First-principles data

aluminum nitride (AlN), O_N–Y_Al complex, charge 0, spin 1/2, about C1 symmetry, nucleus: Al with 3 N at 1.90 to 1.92 Å and 1 O at 2.01 Å, with the most spin by PBEsol on HSE06 geometries (remark: this charge is never the stable one; the isotropic part lacks core polarization) → a_iso(²⁷Al) 217 MHz, ²⁷Al dipolar hyperfine coupling b (A∥ = a_iso + 2b) 16.4 MHz
θ-Al2O3, F_O–V_O complex, charge 0, spin 1/2, on the O site with 3 Al at a mean 1.83 Å and the O site with 3 Al at a mean 1.79 Å, about C1 symmetry, nucleus: Al with 3 O at 1.78 to 1.84 Å and 1 Al at 2.46 Å, 2.46 Å from the atom with the most spin by HSE (remark: the isotropic part lacks core polarization) → a_iso(²⁷Al) 276 MHz, ²⁷Al dipolar hyperfine coupling b (A∥ = a_iso + 2b) 19.4 MHz